Computed values

[PBEsol on HSE06 geometries] Al2O3/Ga-terminated GaAs(001), Ga dangling bond (backed by two As and one O) with added Cl (charge 0; 0.2 Å into the GaAs from the interface; nearest its centre are Cl at 1.1 Å, Ga at 1.1 Å and O at 2.4 Å) in a stack (remark: atoms' shifts narrowly missed their lab check; one small model of the interface): defect-induced initial-state Ga 2p core-level shift for one atom 1.1 Å from the defect center = 0.35 eV, defect-induced initial-state O 1s core-level shift for one atom 2.4 Å from the defect center = 0.21 eV, defect-induced initial-state As 3d core-level shift for one atom 2.7 Å from the defect center = 0.05 eV, defect-induced initial-state As 3d core-level shift for one atom 3.0 Å from the defect center = 0.10 eV, defect-induced initial-state Al 2p core-level shift for one atom 3.3 Å from the defect center = 0.09 eV, defect-induced initial-state O 1s core-level shift for one atom 3.3 Å from the defect center = -0.09 eV
[PBEsol on HSE06 geometries] bilayer of a-Al2O3 on top of a-InGaZnO4, interstitial O (charge -2; 6.4 Å into the amorphous InGaZnO4 from the interface; nearest its centre are O at 0.0 Å, Ga at 1.9 Å and In at 2.1 Å) in a stack (remark: atoms' shifts narrowly missed their lab check; one small model of the interface; includes a wider rearrangement of the stack): defect-induced initial-state Ga 2p core-level shift for one atom 1.9 Å from the defect center = -0.80 eV, defect-induced initial-state In 3d core-level shift for one atom 2.1 Å from the defect center = -0.74 eV, defect-induced initial-state In 3d core-level shift for one atom 2.2 Å from the defect center = -0.09 eV, defect-induced initial-state In 3d core-level shift for one atom 2.5 Å from the defect center = -0.54 eV, defect-induced initial-state O 1s core-level shift for one atom 2.5 Å from the defect center = -0.76 eV, defect-induced initial-state O 1s core-level shift for one atom 2.6 Å from the defect center = -0.76 eV
[PBEsol on HSE06 geometries] GaN(0001) with an overlayer of Al2SiO5, Ga dangling bond (backed by three N) (charge +1; 1.2 Å into the GaN from the interface at the Ga face (0001) of GaN; nearest its centre are Ga at 0.0 Å, N at 1.9 Å and N at 1.9 Å) in a stack (remark: atoms' shifts narrowly missed their lab check; one small model of the interface): defect-induced Ga 2p core-level binding energy shift (initial-state approximation, single atom at 3.0 Å from the defect centre, 2nd highest in value of 3 groups there) = 0.59 eV, defect-induced chemical shift of the gallium 2p binding energy (initial state, one atom, highest value among 3 environments at 3.0 Å from the defect centre) = 0.68 eV, defect-induced Ga 2p BE shift without final-state effects (mean of 3 atoms 3.2 Å from the defect center, lower signed value of the 2 site types there) = 0.41 eV, defect-induced initial-state Ga 2p binding-energy shift for one atom 3.2 Å from the defect center (higher-valued of 2 site types at that distance) = 0.45 eV, defect-induced ΔEB(Ga 2p) (initial state, averaged over 2 atoms 3.3 Å from the defect center) = 0.41 eV, defect-induced initial-state O 1s core-level shift for one atom 3.3 Å from the defect center = 0.76 eV
[PBEsol on HSE06 geometries] GaN(1-100) with an overlayer of SiO2, N vacancy with added 2 H (charge 0; spin moment 1 μB; 0.3 Å into the amorphous SiO2 from the interface; nearest its centre are O at 1.5 Å, H at 1.7 Å and H at 2.2 Å) in a stack (remark: atoms' shifts narrowly missed their lab check; one small model of the interface; atoms move off their sites; a lower structure may be missing): defect-induced initial-state Ga 2p binding-energy shift for one atom 2.8 Å from the defect center (higher-valued of 2 site types at that distance) = 0.02 eV, defect-induced initial-state Ga 2p core-level shift for one atom 2.9 Å from the defect center = -0.13 eV, defect-induced initial-state N 1s core-level shift for one atom 3.0 Å from the defect center = 0.18 eV, defect-induced initial-state N 1s core-level shift for one atom 3.1 Å from the defect center = -0.04 eV, defect-induced initial-state Si 2p core-level shift for one atom 3.2 Å from the defect center = -0.08 eV, defect-induced initial-state N 1s core-level shift for one atom 3.5 Å from the defect center = -0.09 eV
[PBEsol on HSE06 geometries] bilayer of a-HfO2 on top of a-InGa3Zn2O8, O vacancy with added 2 H (charge +2; 5.9 Å into the amorphous InGa3Zn2O8 from the interface; nearest its centre are H at 1.0 Å, O at 1.7 Å and H at 1.8 Å) in a stack (remark: atoms' shifts narrowly missed their lab check; one small model of the interface; includes a wider rearrangement of the stack; atoms move off their sites; the passivant doesn't stay bonded at the defect): defect-induced initial-state Ga 2p core-level shift for one atom 3.8 Å from the defect center = 0.25 eV, defect-induced initial-state Zn 2p core-level shift for one atom 3.8 Å from the defect center = 0.57 eV, defect-induced initial-state O 1s core-level shift for one atom 3.9 Å from the defect center = 0.39 eV, defect-induced initial-state O 1s core-level shift for one atom 4.1 Å from the defect center = 0.44 eV, defect-induced initial-state Ga 2p core-level shift for one atom 4.2 Å from the defect center = 0.61 eV, defect-induced initial-state O 1s core-level shift for one atom 4.2 Å from the defect center = 0.31 eV